| compound | space group | case | method | calculated energy band gap [eV] |
|---|---|---|---|---|
| intermetallic SrAlSn<sub>3</sub> | I4mm, #107 | - | rVV10 | 0.00 |
| B<sub>6</sub>P<sub>2</sub>AsSb<sub>3</sub> | P3m1, #156 | -0.8% biaxial strain in the (10-10) plane | HISS | 0.76 |
| intermetallic Fe<sub>2</sub>CoSn<sub>3</sub> | Cmmm, #65 | - | PBEsol+DMFT | 0.00 |
| HfPt<sub>3</sub>S<sub>6</sub>Se<sub>2</sub> | P3m1, #156 | - | r2SCAN+D3(BJ) | 0.56 |
| Mg<sub>2</sub>Hg<sub>4</sub>SeS<sub>5</sub> | Cm, #8 | - | HSE06 hybrid DFT | 1.59 |
| BaSr3C8 | C2 | - | evGW0@r2SCAN | 4.62 |
| TlHfS<sub>2</sub>Cl | P2<sub>1</sub>/m, #11 | - | r2SCAN meta-GGA | 1.73 |
| InAl<sub>3</sub>P<sub>4</sub> (indium aluminum phosphide) | I-42m, #121 | - | HSE06 hybrid DFT | 2.38 |